DFT results

[DFT-HSE06] YScInN3 (P3m1): theoretical widest gap near the Fermi level = 2.015 eV, theoretical gap between filled and empty levels = 2.015 eV
[HSE06@PBE] monoclinic HfO2 (P2_1/c, No. 14), Zr-on-Hf substitution (Zr_Hf), Zr doping level: 25%: theoretical widest gap near the Fermi level = 5.788 eV, theoretical gap between filled and empty levels = 5.788 eV [experiment: undoped HfO2 (monoclinic, P21/c): band gap = 5.8 eV]
[DFT-PBE] inverse spinel Cd2SnO4 (Imma, No. 74): theoretical widest gap near the Fermi level = 0.227 eV, theoretical gap between filled and empty levels = 0.227 eV
[PBE0@PBE] O2 Si1 (I-4m2, No. 119): theoretical widest gap near the Fermi level = 8.231 eV, theoretical gap between filled and empty levels = 8.231 eV [experiment: O2 Si1 (phase not stated): band gap = 9.0 eV (indirect)]
[HSE06@PBE] Be1 F2 (P6_222, No. 180): theoretical widest gap near the Fermi level = 10.34 eV, theoretical gap between filled and empty levels = 10.34 eV
[DFT-PBEsol] In1 N3 Sc2 (I4/mmm, No. 139): theoretical widest gap near the Fermi level = 0.517 eV, theoretical gap between filled and empty levels = 0.517 eV
[HSE06@PBE] Al2 As1 O8 P1 (I-4, No. 82): theoretical widest gap near the Fermi level = 6.674 eV, theoretical gap between filled and empty levels = 6.674 eV